r2SCAN+rVV10 run on Ga2SbOCl7 [P21/m] finished: b-axis electron effective mass = 2.5 mₑ, electron effective mass in a direction tilted 7 degrees from the c axis = 4.5 mₑ, me* (7° from a*) = 8.6 mₑ
r²SCAN run on LiZr2N3 [Immm] finished: conduction-band effective mass along a = 0.23 mₑ, electron mass parallel to the c-axis = 0.39 mₑ, b-axis electron effective mass = 1.2 mₑ
r2SCAN+rVV10 run on orthorhombic C12H8Br2CoN4 [Pnnm, orthorhombic] finished: conduction-band effective mass along a = 9.7 mₑ, electron mass parallel to the c-axis = 23 mₑ
r2SCAN+U run on triclinic U2Np3O10 [P-1, triclinic] finished: me* at 22° from [1−10] = 3.1 mₑ, me* at 4° from [011] = 6.1 mₑ, me* at 18° from [10−1] = 18 mₑ
r2SCAN+rVV10 run on orthorhombic Cs2OSeCl4 [Cmcm, orthorhombic] finished: conduction-band effective mass along a = 0.71 mₑ, electron mass parallel to the c-axis = 3.9 mₑ, b-axis electron effective mass = 5.0 mₑ
r²SCAN run on monoclinic NpZrN2Te [P21/m, monoclinic] finished: b-axis electron effective mass = 4.9 mₑ, me* at 14° from [10−1] = 5.4 mₑ, me* at 20° from [101] = 20 mₑ
r²SCAN run on orthorhombic K2NaAlO3 [Cmme, orthorhombic] finished: conduction-band effective mass along a = 0.41 mₑ, b-axis electron effective mass = 0.44 mₑ, electron mass parallel to the c-axis = 0.49 mₑ
r2SCAN+rVV10 run on triclinic C10H9I3N2 [P-1, triclinic] finished: conduction-band effective mass at 2° to the b direction = 0.14 mₑ, effective mass of electrons at an angle of 20° to the crystallographic a axis = 11 mₑ, electron effective mass at 7° from the normal to the ab plane = 26 mₑ
r2SCAN+rVV10 run on tetragonal Rb2CaYbSb2 [P-4m2, tetragonal] finished: electron effective mass in the ab plane = 0.96 mₑ, electron mass parallel to the c-axis = 0.43 mₑ
r2SCAN+rVV10 run on orthorhombic Ca3PbSe4 [Cmmm, orthorhombic] finished: electron mass parallel to the c-axis = 0.35 mₑ, conduction-band effective mass along a = 0.37 mₑ, b-axis electron effective mass = 1.2 mₑ
r2SCAN+rVV10 run on tetragonal LiTcO2F4 [P-421m, tetragonal] finished: electron effective mass in the ab plane = 10 mₑ
r2SCAN+rVV10 run on monoclinic Ba3SrCa2Te6 [C2/m, monoclinic] finished: electron effective mass in a direction tilted 25 degrees from the c axis = 0.37 mₑ, me* perpendicular to that axis = 0.38 mₑ
r2SCAN+rVV10 run on triclinic SiAsS [P-1, triclinic] finished: effective mass of electrons at an angle of 16° to the crystallographic a axis = 0.37 mₑ, conduction-band effective mass at 15° to the b direction = 0.66 mₑ, electron effective mass at 3° from the normal to the ab plane = 2.1 mₑ
r2SCAN+rVV10 run on C4H13Cl2N5O2 [C2/c] finished: electron effective mass at 5° from the normal to the ab plane = 4.7 mₑ, b-axis electron effective mass = 9.8 mₑ, effective mass of electrons at an angle of 5° to the crystallographic a axis = 12 mₑ
r2SCAN+rVV10 run on triclinic C8H20F6N4O6PRh2 [P-1, triclinic] finished: me* at 3° from [110] = 12 mₑ
r²SCAN run on La(SeO4)Cl [C2/m] finished: b-axis electron effective mass = 1.1 mₑ, me* at 13° from [10−1] = 1.9 mₑ, me* at 10° from [101] = 12 mₑ